DFT results

| crystal | symmetry | method | computed smallest direct gap [eV] |
|---|---|---|---|
| CsCaCO₃F | P-6m2 | DD-r2SCANH | 8.497 |